Computed values

We ran r2SCAN+U on Mn2O(AsO4) [C2/c, #15] and found that its volume is 12.4 Å3/atom.